First-principles data

[GGA-PBE] Bi2Te2Se, isolated sheet, strained +1% along both in-plane axes: mean electron mass = 0.10 m_e
[GGA-PBEsol] orthorhombic Ge2N2O in Cmc21, -2.4% (100) biaxial strain: mean electron mass = 0.32 m_e
[r²SCAN] rhombohedral K4Cl3Br in R-3m, +3% (0001) biaxial strain: mean electron mass = 0.44 m_e
[GGA-PBEsol] orthorhombic HfZrTi2S8 in Pmm2: mean electron mass = 1.23 m_e
[GGA-PBEsol] trigonal Cd4Pb2S3Se3 in P3m1: mean electron mass = 0.28 m_e
[GGA-PBEsol] orthorhombic OsPSb in Pmn21: mean electron mass = 0.66 m_e
[GFN1-xTB (tight binding)] monoclinic WMo3S6Se2 in Pm (remark: doubtful: it relaxed to a cell whose proportions differ from the given one's by over 8%): mean electron mass = 0.90 m_e
[LDA] NaLiTaVO6 in R3, +1.2% biaxial strain in the (11-20) plane (remark: doubtful): mean electron mass = 2.05 m_e
[GGA-PBE] orthorhombic RbOH in Cmcm, shear strain of +4.5% between the [010] and [001] directions: mean electron mass = 0.48 m_e
[GLLB-SC] hexagonal Na2SrSnO4 in P-6m2, -1.6% [0001] uniaxial strain: mean electron mass = 0.62 m_e
[r²SCAN] monoclinic Mg3ZnSe4 in Cm: mean electron mass = 0.20 m_e
[r²SCAN] LaYIn2O6 in P3m1, at 9 GPa: mean electron mass = 0.36 m_e